* hexagonal Zr3CoAl3Ge2 [P-62m]: DFT (r2SCAN) Zr-4d N(E_F) per eV per Zr atom 0.74, Co-3d N(E_F) per eV per Co atom 0.49, Al-3p N(E_F) per eV per Al atom 0.11, Ge-4s N(E_F) per eV per Ge atom 0.006, Ge-4p N(E_F) per eV per Ge atom 0.058
* tetragonal HfSiTe [P4/nmm]: r2SCAN+rVV10 Hf-5d N(E_F) per eV per Hf atom 0.35, Si-3p N(E_F) per eV per Si atom 0.13, Te-5s N(E_F) per eV per Te atom 0.007, Te-5p N(E_F) per eV per Te atom 0.091
* monoclinic Au8Zn2Sn [C2/m]: DFT (r2SCAN) Au-5d N(E_F) per eV per Au atom 0.061, Zn-3d N(E_F) per eV per Zn atom 0.005, Sn-5s N(E_F) per eV per Sn atom 0.11, Sn-5p N(E_F) per eV per Sn atom 0.40
* monoclinic Cr3Se3S [Cm]: DFT (r2SCAN) Cr-3d N(E_F) per eV per Cr atom 0.36, Se-4p N(E_F) per eV per Se atom 0.14, S-3p N(E_F) per eV per S atom 0.14